Simulation summary

compound; symmetry; case; functional; remark; result
VSi3C4; #156; -; DFT (LDA); doubtful: it includes the strain energy of another functional's geometry; E_form -0.06 eV per atom
MnCl2; C2/m; +1.5% shear strain between [010] and [100]; DFT (LDA); doubtful; orientationally averaged effective hole mass (harmonic average) 1.927 m_e
KNaVF6; #216; +2% biaxial strain in the (001) plane; MACE-MPA-0 (machine-learned potential); -; atomic volume 17.4 Å³/atom
ordered Cd0.6Hg0.4Se; #119; -2.4% biaxial strain in the (110) plane; DFT-PBEsol; -; "E(ε) − E(0) 4.535 meV per atom; mean in-plane normal stress in the tension-positive convention -1.032 GPa"
BaSrTiSnO6; #82; -; DFT-r2SCAN; doubtful: it includes the strain energy of another functional's geometry; E_form -2.97 eV per atom
CdI2; -; sheet; DFT-PBE; -; CBM depth below vacuum 3.92 eV
CrTaS4; #187; -; LDA (VWN); -; DOS within ~0.2 eV of E_F 0.432 states/eV per atom
InGaAl4N6; P3m1; -; SevenNet-0 (machine-learned potential); -; elastic stiffness coefficient c44 81.78 GPa
ordered Sc0.25Al0.75N; #8; +1% biaxial strain in the (100) plane; DFT-PBE; -; "orientationally averaged effective hole mass (harmonic average) 2.704 m_e; E(ε) − E(0) 2.160 meV per atom; mean in-plane normal stress in the tension-positive convention 3.057 GPa"
InAlO3; R3c; -0.5% biaxial strain in the (10-10) plane; HSE06@PBE; -; calculated band gap E_g 3.82 eV
h-BN; -; started as P63/mmc; DFT (LDA); doubtful: it includes the strain energy of another functional's geometry; relative total energy (Fmm2 phase taken as zero) -0.240 meV per atom
PbGe2SiTe5; #8; -; MACE-MPA-0 (machine-learned potential); -; atomic volume 31.3 Å³/atom
CaHfCd6; #123; +1.6% uniaxial strain along [100], other dimensions held; DFT-PBEsol; -; "average nearest-neighbour interatomic distance 3.034 Å; minimum first-shell distance around Ca 3.101 Å; longest Ca bond length in the first coordination shell 3.231 Å"
TiSe2; #194; -; rVV10; -; lowest optical phonon frequency at Γ (imaginary shown as negative) 21.16 1/cm
NiAs-type ScTe; -; -; DFT-PBEsol; without LO-TO splitting; top zone-centre optical mode 228 1/cm
CrMoN2; Cm; +1.2% biaxial strain in the (100) plane; DFT (LDA); doubtful: the cells may differ in a second way, such as a distortion that only some of them made, so their differences needn't come from the stated change; DOS within ~0.4 eV of E_F 0.545 states/eV per atom
Al6N3PAs2; Cm; -4.5% uniaxial strain along [001]; PBE+D3(BJ); doubtful: the gap is so narrow that the bands may be crossed or inverted; calculated E_g^dir 0.282 eV
TaWMoP3; Cm; -1% biaxial strain in the (100) plane; PET-MAD-S 1.6 (machine-learned potential); -; atomic volume 14.7 Å³/atom
ordered Sr0.5Ca1.5ZnN2; #38; +1.5% biaxial strain in the (001) plane; SevenNet-0 (machine-learned potential); -; atomic volume 17.6 Å³/atom
NbNi2In; #123; -; DFT-PBE; -; "DOS within ~0.2 eV of E_F 0.743 states/eV per atom; Fermi-surface average of v_F 3.019 10⁵ m/s"
VTa2NbO8; #65; -2% biaxial strain in the (010) plane; DFT-PBEsol; doubtful; E(ε) − E(0) 16.86 meV per atom
GeSi11; #25; -; optB88-vdW; without LO-TO splitting; top zone-centre optical mode 502 1/cm
Ta4CN; #149; +0.8% biaxial strain in the (11-20) plane; DFT-PBEsol; -; "lattice parameter a 5.338 Å; c-axis length 9.903 Å; mass density 15.40 g/cc; average nearest-neighbour interatomic distance 2.154 Å; minimum first-shell distance around Ta 2.150 Å; longest Ta bond length in the first coordination shell 2.176 Å"
SnGeO3; #12; -; r²SCAN+D3(BJ); -; orientationally averaged effective hole mass (harmonic average) 0.413 m_e